Computed values

BiIn3S6(010) (#11), d_slab = 5.8 Å | HSE06 | VBM depth below vacuum 6.09 eV